Calculated properties

Bi2Sn6AuNi (C2, #5), In at the Sn position (site 1 of 3), 5.56% In / optB86b-vdW / density of states within about 0.4 eV of the Fermi energy 0.443 states/eV per atom
B2 PdMg, neutral Pd on the Mg site, 32-atom cell / DFT (PBEsol) / density of states within about 0.4 eV of the Fermi energy 0.368 states/eV per atom
ZrCu2MgC2 (P4/mmm, #123), neutral missing Cu atom, 24-atom cell / DFT (PBEsol) / density of states within about 0.4 eV of the Fermi energy 0.465 states/eV per atom
CuMgSrSb2 (P3m1, #156) / DFT (PBE) / density of states within about 0.4 eV of the Fermi energy 0.425 states/eV per atom
Sn2Si3C4Ge (Cm, #8) / DFT (PBEsol) / density of states within about 0.4 eV of the Fermi energy 0.119 states/eV per atom
Ti4WC5 (R-3m, #166), Ag at the Ti position (site 2 of 2), 25% Ag / DFT (PBEsol) / density of states within about 0.4 eV of the Fermi energy 0.446 states/eV per atom
MoTiN2 (P-3m1, #164) / DFT (LDA) / density of states within about 0.4 eV of the Fermi energy 0.342 states/eV per atom
Ta2PdS3Se3, P at the Se position (site 1 of 3) in a sheet, 1 in 9 / DFT (r2SCAN) / density of states within about 0.4 eV of the Fermi energy 0.140 states/eV per atom